Calculated properties

Compound; Space group; Case; Method; Remark; ¹³⁹La isotropic hyperfine coupling constant [MHz]; Anisotropic ¹³⁹La hyperfine coupling constant b (A∥ = a + 2b) [MHz]
hexagonal La2O3; P-3m1; F on O's site next to Sr on La's site, charge +1, spin 1/2, on the O site with 6 La at a mean 2.73 Å, about C1 symmetry, nucleus: La with 7 O at 2.31 to 2.83 Å, 2.83 Å from the atom with the most spin; HSE06; "a lower, rearranged state exists; the isotropic part lacks core polarization"; -20.6; 4.28